Au$_{6}$HfSc in Pmm2
functional: r²SCAN
Drude plasma frequency: 4.37 eV
r.m.s. Fermi speed: 6.08 ×10⁵ m/s
electrical resistivity times electron MFP: 16.8 ×10⁻¹⁶ Ω m²
min. plasma freq.: 3.94 eV
ħω_p (max): 4.98 eV
resistivity–mean free path product along the best axis: 13.2 ×10⁻¹⁶ Ω m²

Pt$_{3}$Rb$_{2}$Te$_{4}$ in Fmmm
functional: r²SCAN+rVV10
electric field gradient V$_{zz}$ at Rb: 3.44 ×10²¹ V/m²
(V$_{xx}$ − V$_{yy}$)/V$_{zz}$ at the Rb site: 0.23
magnitude of the Rb quadrupole coupling constant: 11.1 MHz
highest nuclear quadrupole resonance frequency of rubidium: 5.61 MHz
electric field gradient V$_{zz}$ at Te: -7.32 ×10²¹ V/m²
(V$_{xx}$ − V$_{yy}$)/V$_{zz}$ at the Te site: 0.01

C$_{9}$H$_{7}$CrNO$_{3}$ in P$\bar{1}$
functional: r²SCAN+rVV10
occupation n_2p per C atom: 2.6
barycentre of the filled part of the C 2p band referenced to the valence band edge E$_{v}$: -5.76 eV
occupation n_2p per O atom: 4.5
barycentre of the filled part of the O 2p band referenced to the valence band edge E$_{v}$: -6.06 eV

ZnFe$_{4}$N in C2/c
functional: r²SCAN
resistivity × MFP, worst axis: 24.5 ×10⁻¹⁶ Ω m²
transport spin polarisation: 16 %

SrMgBiI in R-3m
functional: r²SCAN+rVV10
electric field gradient V$_{zz}$ at I: -2.60 ×10²¹ V/m²
(V$_{xx}$ − V$_{yy}$)/V$_{zz}$ at the I site: 0.00
magnitude of the I quadrupole coupling constant: 43.2 MHz
highest nuclear quadrupole resonance frequency of iodine: 13.0 MHz

CuRhMg$_{5}$ in Cmcm
functional: r²SCAN
unscreened Drude plasma frequency ħω_p: 5.48 eV
lowest principal unscreened plasma frequency: 4.56 eV
lowest plasmon frequency: 11.56 eV
plasmonic figure of merit −ε′/ε″ at 633 nm: 0.68
solar absorptance of an opaque sample: 28 %
visible light transmittance of a 10 nm film: 29 %

InAg$_{2}$Mg in P6$_{3}$/mmc
functional: r²SCAN
Ag–Ag nearest-neighbor distance: 2.75 Å
shortest Mg–Ag bond length: 2.78 Å
shortest Ag–In bond length: 2.81 Å

SnFe$_{3}$Hf$_{2}$ in P6$_{3}$/mmc
functional: r²SCAN
G-modulus: 73.4 GPa
Young's modulus (Y): 186 GPa
Poisson ratio (ν): 0.27
theoretical density: 11.1 g/cm3
bulk modulus (K): 132 GPa
A^U: 0.47